Computed values

According to r2SCAN-D4/SMD//B3LYP-D4, aqueous Si–N bond cleavage in Si(NHSiH₃)₂(NH₂)-NH₂ (Si3N4 cluster model) by H2O with the assistance of H₃PO₄ (3 further explicit waters, etchant at 1 mol/L, associative path) (remark: this method missed its lab check) has a Gibbs energy of the reactant complex relative to the separated reactants (25 °C) of -7.7 kJ/mol, a Gibbs energy of the first transition state relative to the separated reactants (Si-O forms, 25 °C) of 13.4 kJ/mol, a Gibbs energy of the first intermediate relative to the separated reactants (adduct, 25 °C) of -32.9 kJ/mol, a Gibbs energy of the second transition state relative to the separated reactants (2 H transfers, 25 °C) of -25.8 kJ/mol, a Gibbs energy of the second intermediate relative to the separated reactants (adduct, 25 °C) of -55.4 kJ/mol and a Gibbs energy of the third transition state relative to the separated reactants (Si-O forms, 25 °C) of -17.8 kJ/mol.
According to ωB97M-V/C-PCM//B3LYP-D4, the reaction of the F⁻ anion with GeH(GeH₃)₂–SiH₃ (model compound for SiGe) that cleaves the Ge–Si linkage in water (3 further explicit waters, etchant at 1 mol/L, direct path with no adduct) (remark: this method missed its lab check) has a Gibbs energy of the reactant complex relative to the separated reactants (25 °C) of 44.1 kJ/mol, a Gibbs energy of the first intermediate relative to the separated reactants (with the bond broken and a new group on the center, 25 °C) of 164.0 kJ/mol, a Gibbs energy of the second intermediate relative to the separated reactants (with the bond broken and a new group on the center, 25 °C) of 164.5 kJ/mol, a Gibbs energy of the third transition state relative to the separated reactants (H transfer, 25 °C) of 174.2 kJ/mol and a Gibbs energy of the product complex relative to the separated reactants (25 °C) of 62.8 kJ/mol.